DFT results

Crystal & Symmetry & Method & Average potential for lithium uptake down to 0.05 V [V] & Li storage capacity down to 0.05 V [mAh/g] & Relative volume change upon reaction with lithium down to 0.05 V [%] \\
\hline
Mn$_3$CrP$_4$ & Pm & DFT-r2SCAN & 0.69 & 944 & 164 \\
Ti$_3$S$_4$ & C2/m & DFT-r2SCAN & 0.81 & 789 & 95 \\
NbCoO$_4$ & C2/m & DFT-r2SCAN & 1.33 & 993 & 78 \\
FeMn$_3$S$_6$ & R$\bar{3}$ & DFT-r2SCAN & 1.56 & 779 & 88 \\
pyrite copper disulphide & - & DFT-r2SCAN & 1.90 & 945 & 131 \\
yttrium oxytungstate & P4$_2$/mnm & DFT-r2SCAN & 1.23 & 351 & 34 \\
Ta$_2$CuS$_4$ & P3m1 & r²SCAN+rVV10 & 1.31 & 387 & 87 \\
ZrSe$_5$ & Cmcm & r²SCAN+rVV10 & 1.63 & 551 & 83 \\